Compound; Space group; Theory; Result
RbPCrO4; Pna21; r2SCAN; magnetic moment 0.00 μB/atom
iron nitride (Fe3N4); Fd-3m, No. 227; PBEsol; bulk modulus 299 GPa